DFT results

formula & theory & remark & ΔE for moving the solute from its most stable bulk Cu site to the segregation site (negative = downhill) [eV] \\
\hline
diffusion of germanium atoms along the Σ9 coincidence-site-lattice symmetric tilt boundary (221)[1$\bar{1}$0] in fcc copper & DFT (PBEsol) & the same calculation in r2SCAN missed its lab check & -0.23 \\